* In-Ga-Zn oxide (amorphous, 2:1:1 metal atomic ratio), Ga atom (neighbours O at 1.85, 1.87, 1.89 and 2.08 Å; H at 1.76 Å; nearest metal In at 3.12 Å; 1.76 Å from the defect) at interstitial H (charge -1; as H on metal; nearest metals Ga at 1.8 Å, In at 2.1 Å, Zn at 2.6 Å, Zn at 2.7 Å and In at 3.0 Å): DFT (r2SCAN) (remark: not checked against measurements; a learned potential made the glass; usually not the lowest form at this charge; without the cell's charged background, about 0.2 eV higher per unit of positive charge; with the core hole its sign may differ) initial-state Ga 1s core-level shift (CLS) from the mean Ga binding energy in the defect-free film -0.06 eV, initial-state Ga 1s core-level shift (CLS) from the same atom's binding energy in the pristine structure -0.13 eV
* otherwise hydrogen-terminated Si(110) surface, reaction GeCl2(g) → GeCl2* (addition to dangling bonds; the Ge atom bridges the two sites) at two bonded surface atoms (bare Si and bare Si), in-plane supercell area 1.25 nm²: transition-state theory on HSE06-D3(BJ)//r²SCAN+rVV10 with a ωB97M-V cluster correction (remark: r2SCAN+rVV10 missed its lab check on barriers; a barrierless path may exist; a lower path may exist) base-10 logarithm of the per-site rate (s⁻¹, per free site) of barrier crossing from the gas at 1 Torr and 800 °C 4.2, base-10 logarithm of the per-site rate (s⁻¹, per free site) of barrier crossing from the gas at 1 Torr and 1000 °C 3.9, base-10 logarithm of the rate constant (s⁻¹) at 400 °C, with the adsorbed state as the initial state 11.8, base-10 logarithm of the rate constant (s⁻¹) at 600 °C, with the adsorbed state as the initial state 12.0, base-10 logarithm of the rate constant (s⁻¹) at 800 °C, with the adsorbed state as the initial state 12.1, base-10 logarithm of the rate constant (s⁻¹) at 1000 °C, with the adsorbed state as the initial state 12.1